First-principles data

## bare Ru(0001) surface, reaction Hf(OiPr)4 → C12H27HfO4* + H* (by C-H scission; Hf(OiPr)4 = tetraisopropoxohafnium) at a full inhibitor layer of (dimethylamino)trimethylsilane (bound by SiMe3(NMe2) → SiC5H14N* + ½ H2; 1.9 per nm²), less one molecule per cell,, cell footprint 1.57 nm², gas pressure set to 10 Pa
transition-state theory on r2SCAN+rVV10 results
remark: not checked against measurements; with estimated vibrations
Arrhenius activation energy of the reaction from the adsorbed state (250 °C): 0.88 eV
log10 of the prefactor of the reaction from the adsorbed state in s⁻¹ (250 °C): 13.1
log10 of the rate constant of the reaction from the adsorbed state in s⁻¹ (250 °C): 4.6
log10 of the reverse rate constant in s⁻¹ (250 °C): 5.3
log10 of the reaction probability per collision (250 °C): 0.0

## a-Al2O3 (7.2 OH/nm²), reaction O-H* + MoO2Cl2 → O-MoO2Cl* + HCl at a full inhibitor layer of (diethylamino)trimethylsilane (bound by SiMe3(NEt2) + H* → SiC3H9* + C4H11N; 2.7 per nm²), less one molecule per cell,, cell footprint 1.11 nm², gas pressure set to 10 Pa
transition-state theory on optB88-vdW//r2SCAN+rVV10 results
remark: not checked against measurements; one patch of a glass that a learned potential made; the slab has a lower form; with estimated vibrations
Arrhenius activation energy of the reaction from the adsorbed state (400 °C): 1.13 eV
log10 of the rate constant of the reaction from the adsorbed state in s⁻¹ (400 °C): 4.8
log10 of the reverse rate constant in s⁻¹ (400 °C): 8.0
Arrhenius activation energy of desorption of the gaseous product (400 °C): 0.41 eV
log10 of the rate constant of desorption of the gaseous product in s⁻¹ (400 °C): 12.5
log10 of the reaction probability per collision (400 °C): -4.1